Relaxed structures from a DFT study of the reaction TiF4* → TiF3* + F* on Al-terminated Al3Ti(110) precovered with 3.6 CH3CH(CH2)CH3 per nm²

They can include metastable forms and reference structures, such as a clean host or a free molecule. Learned potentials proposed many of the starting structures, and made any amorphous part.

A slab (Al66C20H45Ti18), relaxed in rev-vdW-DF2 with the first 48 atoms held:
149
Lattice="10.842 0 0 -2.7105 12.9145 0 0 0 27.5" pbc="T T F"
Al 1.355 2.152 6
Al 4.066 2.152 6
Al 6.776 2.152 6
Al 9.487 2.152 6
Al -1.355 6.457 6
Al 1.355 6.457 6
Al 4.066 6.457 6
Al 6.776 6.457 6
Al -1.355 10.762 6
Al 1.355 10.762 6
Al 4.066 10.762 6
Al 6.776 10.762 6
Al 0 0 7.355
Ti 2.711 0 7.355
Al 5.421 0 7.355
Ti 8.132 0 7.355
Ti 0 4.305 7.355
Al 2.71 4.305 7.355
Ti 5.421 4.305 7.355
Al 8.132 4.305 7.355
Al 0 8.61 7.355
Ti 2.711 8.61 7.355
Al 5.421 8.61 7.355
Ti 8.131 8.61 7.355
Al 1.355 2.152 8.71
Al 4.066 2.152 8.71
Al 6.776 2.152 8.71
Al 9.487 2.152 8.71
Al -1.355 6.457 8.71
Al 1.355 6.457 8.71
Al 4.066 6.457 8.71
Al 6.776 6.457 8.71
Al -1.355 10.762 8.71
Al 1.355 10.762 8.71
Al 4.066 10.762 8.71
Al 6.776 10.762 8.71
Ti 0 0 10.066
Al 2.711 0 10.066
Ti 5.421 0 10.066
Al 8.132 0 10.066
Al 0 4.305 10.066
Ti 2.71 4.305 10.066
Al 5.421 4.305 10.066
Ti 8.132 4.305 10.066
Ti 0 8.61 10.066
Al 2.711 8.61 10.066
Ti 5.421 8.61 10.066
Al 8.131 8.61 10.066
Al 4.061 2.151 11.326
Al 9.479 2.156 11.331
Al 4.053 6.463 11.329
Al 1.351 6.45 11.363
Al -1.343 10.758 11.362
Al 1.365 10.76 11.4
Al 4.069 10.765 11.362
Al 1.345 2.129 11.491
Al 6.775 2.17 11.493
Al 6.754 6.461 11.467
Al 9.483 6.465 11.458
Al 6.783 10.77 11.488
Ti 5.368 4.304 12.725
Ti 8.14 8.624 12.747
Ti 0.022 12.889 12.745
Ti -0.022 4.312 12.755
Ti 2.707 8.608 12.751
Ti 5.423 12.912 12.759
Al 0.001 8.574 12.911
Al 5.444 0.034 12.981
Al 2.67 4.245 12.962
Al 8.09 4.389 13.019
Al 5.438 8.62 12.981
Al -2.7 12.88 12.997
Al 4.064 2.14 13.925
Al 9.471 2.153 13.926
Al 4.01 6.454 13.924
Al 1.36 6.424 13.99
Al -1.316 10.721 13.993
Al 1.364 10.756 14.046
Al 4.056 10.776 13.986
Al 1.339 2.197 14.329
Al -1.343 6.548 14.298
Al 6.709 6.502 14.311
Al 6.779 2.153 14.37
Al 6.814 10.677 14.395
H -0.583 8.133 16.105
H 2.952 4.286 16.173
C -1.002 7.115 16.23
H 4.414 8.029 16.163
H 4.034 12.579 16.248
C 1.452 1.952 16.334
H 5.703 5.173 16.263
C 6.416 6.018 16.271
H 3.609 1.864 16.412
C 6.67 2.495 16.381
C 6.607 10.741 16.414
H -1.529 11.463 16.37
H 1.22 0.881 16.456
H 7.268 3.413 16.521
H 0.853 6.039 16.535
H 9.032 1.009 16.568
H 5.624 2.801 16.554
H 9.868 4.358 16.556
H 7.386 5.577 16.562
H 5.711 10.117 16.599
H 8.87 7.247 16.741
H 6.3 11.769 16.664
H 0.629 2.506 16.817
C 2.777 2.279 17.032
H 8.123 9.321 17.029
C -0.077 6.268 17.109
C 4.542 7.512 17.129
C 6.406 0.101 17.205
H 5.309 0.202 17.152
C 2.996 3.787 17.156
H 3.838 6.661 17.157
C 5.981 7.034 17.333
H 6.642 7.913 17.265
C 7.079 1.456 17.434
C 7.733 10.3 17.364
C -1.943 11.283 17.381
C 8.599 1.334 17.532
C -0.733 4.937 17.465
H 3.973 4.016 17.611
H 9.054 2.302 17.791
H 2.216 4.234 17.793
H -2.268 12.261 17.771
H 4.233 8.218 17.918
H 9.168 5.109 18.014
H -1.115 10.919 18.011
H 3.937 12.298 18.006
H -0.084 4.317 18.103
H 0.865 7.969 18.104
H 2.804 0.513 18.323
H 8.901 0.6 18.295
C 2.884 1.607 18.406
H 6.725 1.833 18.416
C 0.352 7.031 18.368
C 6.14 6.434 18.738
H 5.519 5.529 18.843
H 6.346 9.456 18.842
C 7.205 10.141 18.798
H 3.843 1.846 18.896
H 7.185 6.148 18.933
H 1.034 6.431 18.992
H -0.53 7.288 18.979
H 2.071 1.955 19.065
H 6.872 11.116 19.19
H 5.833 7.148 19.52
H 7.986 9.754 19.473
